Relaxed structures from a DFT study of Ta on Hf's site in free-standing monolayer 1T-HfSe2

They can include metastable forms and reference structures, such as a clean host or a free molecule. Learned potentials proposed many of the starting structures, and made any amorphous part.

A slab (Hf35Se72Ta, charge -1, net moment 2 μB), relaxed in rev-vdW-DF2:
108
Lattice="22.4991 0 0 -11.2495 19.4848 0 0 0 19" pbc="T T F"
Se 1.815 1.044 7.924
Se 5.599 1.077 7.934
Se 9.364 1.079 7.928
Se 13.129 1.081 7.923
Se 16.896 1.077 7.911
Se 20.681 1.055 7.921
Se 0.004 4.31 7.909
Se 3.734 4.312 7.924
Se 7.487 4.326 7.932
Se 11.248 4.329 7.928
Se 15.007 4.325 7.921
Se 18.767 4.313 7.913
Se -1.873 7.569 7.921
Se 1.872 7.569 7.926
Se 5.621 7.57 7.93
Se 9.373 7.577 7.934
Se 13.124 7.58 7.927
Se 16.879 7.574 7.923
Se -3.752 10.827 7.926
Se -0.004 10.823 7.925
Se 3.751 10.823 7.925
Se 7.503 10.832 7.929
Se 11.248 10.837 7.93
Se 14.997 10.834 7.928
Se -5.634 14.083 7.929
Se -1.883 14.076 7.93
Se 1.874 14.077 7.924
Se 5.632 14.079 7.926
Se 9.382 14.097 7.926
Se 13.117 14.093 7.932
Se -7.521 17.332 7.923
Se -3.765 17.322 7.93
Se -0.003 17.321 7.926
Se 3.758 17.322 7.92
Se 7.521 17.325 7.908
Se 11.249 17.391 7.924
Ta 0.001 0 9.501
Hf 3.707 0.004 9.514
Hf 11.25 0 9.5
Hf 15.023 0.005 9.493
Hf -1.848 3.214 9.494
Hf 1.865 3.229 9.498
Hf 5.612 3.231 9.505
Hf 9.374 3.236 9.498
Hf 13.139 3.239 9.493
Hf 16.906 3.231 9.488
Hf -0.007 6.476 9.496
Hf 3.743 6.484 9.5
Hf 7.5 6.488 9.507
Hf 11.256 6.491 9.501
Hf 15.013 6.487 9.491
Hf 18.756 6.473 9.494
Hf -5.625 9.742 9.5
Hf -1.885 9.736 9.501
Hf 1.868 9.738 9.496
Hf 5.625 9.742 9.5
Hf 9.381 9.747 9.504
Hf 13.134 9.749 9.499
Hf -7.506 13.012 9.506
Hf -3.764 12.998 9.509
Hf -0.007 12.994 9.498
Hf 3.75 12.997 9.494
Hf 7.507 13.001 9.501
Hf 11.257 13.009 9.504
Hf -1.89 16.245 9.507
Hf 1.875 16.249 9.502
Hf -5.656 16.253 9.512
Hf 5.637 16.254 9.495
Hf 9.385 16.256 9.503
Hf 13.098 16.271 9.507
Hf -3.773 19.48 9.507
Hf 7.543 19.48 9.486
Se 0.001 2.094 11.077
Se 3.729 2.159 11.092
Se 7.492 2.163 11.08
Se 11.253 2.164 11.074
Se 15.014 2.162 11.07
Se 18.771 2.152 11.078
Se -1.867 5.392 11.069
Se 1.867 5.388 11.074
Se 5.618 5.406 11.075
Se 9.376 5.408 11.076
Se 13.133 5.408 11.069
Se 16.883 5.401 11.07
Se 0.001 8.648 11.07
Se -3.748 8.651 11.072
Se 3.746 8.653 11.071
Se 7.498 8.661 11.076
Se 11.253 8.662 11.075
Se 15.002 8.657 11.074
Se -5.629 11.911 11.077
Se -1.875 11.905 11.073
Se 1.876 11.908 11.066
Se 5.628 11.915 11.07
Se 9.377 11.916 11.074
Se 13.122 11.916 11.079
Se -7.517 15.171 11.087
Se -3.758 15.16 11.079
Se 0.001 15.156 11.072
Se 3.762 15.159 11.068
Se 7.515 15.173 11.076
Se 11.245 15.174 11.091
Se -9.429 18.429 11.081
Se -5.646 18.407 11.089
Se -1.88 18.403 11.076
Se 1.885 18.405 11.072
Se 5.65 18.408 11.066
Se 9.435 18.441 11.077
